Simulation summary

crystal; space group; system; functional; remark; result
IrF₃ (iridium trifluoride); R-3c; (10-10) slab, 5.7 Å thick layer; DFT (PBEsol); -; E_vac − E_VBM 6.26 eV
PbFCl-type yttrium oxychloride; -; (100) slab, 9.7 Å thick layer; DFT (r2SCAN); -; E_vac − E_VBM 6.16 eV
Ti₅Ge₂Sb; I4/mcm; neutral titanium self-interstitial (Tiᵢ), supercell of 32 atoms; hybrid DFT (HSE06); -; average DOS within approximately ±0.4 eV of the Fermi level 0.619 states/eV per atom
PtRh₃; Pm-3m; neutral nitrogen interstitial (Nᵢ), in the platinum-rich limit, using a cell of 32 atoms; r²SCAN-L; doubtful: it includes the strain energy of another functional's geometry; ΔE_f 1.66 eV
Ir4Pt5; I4/mmm; (110) surface, 11.7 Å film; DFT (r2SCAN); -; surface energy γ 2.89 J/m2
CaAg2ZnF8; C2/m; (010) surface, 10.3 Å film; DFT (PBEsol); -; work function Φ 7.08 eV
Bi₃Pd₂Ba; R-3m; neutral hydrogen interstitial (Hᵢ), supercell of 24 atoms; DFT (LDA); -; average DOS within approximately ±0.4 eV of the Fermi level 0.402 states/eV per atom
CuScBaTe₃; P2₁/m; (110) slab, 7.6 Å thick layer; DFT (PBEsol); -; electron affinity 3.19 eV
FeVTi₂; P4/mmm; manganese on the vanadium site (Mn_V), substitution level 1/8; OFR2; -; average DOS within approximately ±0.4 eV of the Fermi level 0.915 states/eV per atom
Y₃AsSb₂; Fmmm; -; DFT (PBEsol); -; Debye temperature from elastic wave velocities 291.4 K
PtNiSr₃O₆; R-3c; -; PBE0-1/3; -; "theoretical max. energy gap near E_F 6.037 eV; theoretical energy separation between the highest filled and lowest empty states 6.037 eV; largest local magnetic moment (spin contribution) 1.785 μ_B"
ZrGeSSe₃; P1; -; rev-vdW-DF2; -; mean atomic volume 24.6 A^3/atom